Simulation summary

F/Si(111) at a coverage of one F on every top-layer Si atom, etch step (*Si)2SiF2 + HCl(g) → (*Si)SiClF2 + *SiH (HCl breaking the Si-Si back bond; once the site has reacted with 1 F2), 1.15 nm² supercell by r²SCAN+rVV10 (remark: an adsorbed atom starts beneath the surface; other bonds change too) => length of the new Si-Cl bond in the product 2.04 Å, length of the new Si-H bond in the product 1.47 Å